Simulation summary

Ag2InGaO4 (P-3m1), 600 K | r²SCAN | lattice thermal conductivity (a) 5.1 W/(m K) | lattice thermal conductivity (b) 5.1 W/(m K) | lattice thermal conductivity (c) 7.8 W/(m K)
Ca2Cu3O5 (Cmmm) | r²SCAN | compliances at 0 K (S11) 4.12 1/TPa | compliances at 0 K (S22) 4.18 1/TPa | compliances at 0 K (S33) 6.61 1/TPa | compliances at 0 K (S12) -2.10 1/TPa | compliances at 0 K (S13) -0.20 1/TPa | compliances at 0 K (S23) -0.53 1/TPa
nickel(II) metavanadate (NiV2O6) (C2/c) | r2SCAN+U | theoretical least direct gap 2.97 eV
strontium trisulfide (SrS3) (Aea2) | r2SCAN+SOC | undoped Seebeck coefficient (a, 900 K) 679 μV/K | undoped Seebeck coefficient (b, 900 K) 93 μV/K | undoped Seebeck coefficient (c, 900 K) -52 μV/K
Ba4LaRu3O12 (C2/m) | r²SCAN | highest phonon frequency 773 cm-1 | mean phonon frequency 284 cm-1 | Debye temperature of the mean phonon frequency 546 K | widest phonon gap 28 cm-1 | zero point energy 52.9 meV/atom | isochoric specific heat at 298 K 0.349 J/(g K)
KBa3NbO6 (R-3c), at 600 K | r²SCAN | lattice thermal conductivity within one 100 nm grain (a) 1.3 W/(m K) | lattice thermal conductivity within one 100 nm grain (b) 1.3 W/(m K) | lattice thermal conductivity within one 100 nm grain (c) 1.4 W/(m K)
famatinite (Cu3SbS4) | r²SCAN (remark: may be too low, without LO-TO splitting) | highest phonon frequency 327 cm-1
NdP5 (P21/m) | r²SCAN | rms displacement at 298 K (Nd, a) 0.095 Å | rms displacement at 298 K (Nd, b) 0.079 Å | rms displacement at 298 K (Nd, c) 0.077 Å | rms displacement at 298 K (P, a) 0.094 Å | rms displacement at 298 K (P, b) 0.085 Å | rms displacement at 298 K (P, c) 0.088 Å
BiIn2S4 (Imma), S 2p core electrons, reference: 2H-TaS2, in space group 194 | r²SCAN | binding energy from the Fermi level 161.93 eV | binding energy shift 1.12 eV | initial state part of the shift 1.35 eV | screening part of the shift -0.23 eV
ScGeF7 (P21/m), holes | HSE06+SOC (remark: The holes are so heavy that they may hop rather than move in bands, which the calculation assumes) | Seebeck coefficient at 300 K (doping 1e+18 per cm³) 708 μV/K | Seebeck coefficient at 300 K (doping 1e+19 per cm³) 510 μV/K | Seebeck coefficient at 300 K (doping 1e+20 per cm³) 315 μV/K | Seebeck coefficient at 300 K (doping 1e+21 per cm³) 147 μV/K
BaY2NiO5 (Immm), 300 K | r2SCAN+U | lattice thermal conductivity within one 100 nm grain (a) 3.4 W/(m K) | lattice thermal conductivity within one 100 nm grain (b) 2.8 W/(m K) | lattice thermal conductivity within one 100 nm grain (c) 2.1 W/(m K)
Sr4Mn3O10 (Cmce) | r2SCAN+U and HSE06 | highest polar longitudinal frequency 848 cm-1
ZnMoO4 (P2/c), at 600 K | r²SCAN | frequency below which heat is carried (50%) 96 cm-1 | frequency below which heat is carried (90%) 690 cm-1
ZnBeSe2 (I-42d) | r²SCAN | highest mode slope 10.4 cm-1/GPa | highest mode Gruneisen parameter 1.47 | least Gruneisen parameter of modes from 50 cm-1 -0.5 | bulk modulus 72 GPa
SCOC (Sr2CuO2Cl2) (I4/mmm), 600 K | r²SCAN | lattice thermal conductivity 2.0 W/(m K) | isotopically pure lattice thermal conductivity 2.0 W/(m K) | lattice thermal conductivity in 100 nm grains 1.8 W/(m K) | lattice thermal diffusivity 0.89 mm²/s | isochoric heat capacity 2.28 MJ/(m³ K) | heat capacity weighted anharmonic linewidth percent of frequency 6.0
Ca4V2O9 (P-3c1), electrons | HSE06+SOC (remark: The electrons are so heavy that they may hop rather than move in bands, which the calculation assumes) | Seebeck coefficient at 300 K (doping 1e+18 per cm³) -790 μV/K | Seebeck coefficient at 300 K (doping 1e+19 per cm³) -592 μV/K | Seebeck coefficient at 300 K (doping 1e+20 per cm³) -393 μV/K | Seebeck coefficient at 300 K (doping 1e+21 per cm³) -191 μV/K
rock-salt dysprosium monoarsenide, p-type conduction | r2SCAN+SOC (remark: The undoped crystal's own electrons and holes change the coefficient by 10 μV/K or more up to 10²⁰ per cm³ at 300 K, up to 10²¹ at 600 K and up to 10²¹ at 900 K, and the second set's often at heavier doping and lower temperature too. Those values, of which some even have their sign reversed, hang on the overlap, and on giving electrons and holes the same relaxation time. r2SCAN can close a real gap. In the DFT code and without spin-orbit coupling, HSE06 gives these bands no gap) | Seebeck coefficient at 900 K (doping 1e+18 per cm³) -19 μV/K | Seebeck coefficient at 900 K (doping 1e+19 per cm³) -18 μV/K | Seebeck coefficient at 900 K (doping 1e+20 per cm³) -15 μV/K | Seebeck coefficient at 900 K (doping 1e+21 per cm³) 29 μV/K
Ca2SnO4 (Pbam) | r²SCAN | strongest Raman line 599 cm-1 | strongest Raman line percent of area 62 | strongest Raman line efficiency 150 ×10⁻⁹ per cm per sr | total Raman efficiency 240 ×10⁻⁹ per cm per sr | mean electronic permittivity 3.66
Ga2TiO5 (P21) | r²SCAN | theoretical band gap 3.59 eV
Ca2In (Pnma) | r²SCAN | plasma energy 1.9 eV | root mean square Fermi speed 0.27 ×10⁶ m/s | states of both spins at Fermi level 0.57 per eV per atom | electron phonon coupling lambda 0.32 | transport electron phonon coupling 0.33 | phonon energy below which half of the transport coupling lies 7.9 meV
MnGa2Te3S (P1) | r2SCAN+rVV10 and PBEsol+U (remark: signs depend on the cell's orientation) | piezoelectric stress coefficient (e31) 0.03 C/m² | piezoelectric stress coefficient (e32) 0.04 C/m² | piezoelectric stress coefficient (e33) 0.03 C/m² | piezoelectric stress coefficient (e34) -0.03 C/m² | piezoelectric stress coefficient (e35) -0.01 C/m² | piezoelectric stress coefficient (e36) 0.08 C/m²
BaGa2SiS6 (P1) | r²SCAN (remark: signs depend on the cell's orientation) | piezoelectric stress coefficient (e31) -0.08 C/m² | piezoelectric stress coefficient (e32) -0.03 C/m² | piezoelectric stress coefficient (e33) -0.37 C/m² | piezoelectric stress coefficient (e34) -0.24 C/m² | piezoelectric stress coefficient (e35) -0.03 C/m² | piezoelectric stress coefficient (e36) -0.12 C/m²
La4Cu4O4SeS3 (P4mm) | r²SCAN | highest polar longitudinal frequency 555 cm-1
A15 Nb3Rh | r²SCAN | rms displacement along one axis at 298 K (Nb) 0.064 Å | rms displacement along one axis at 298 K (Rh) 0.067 Å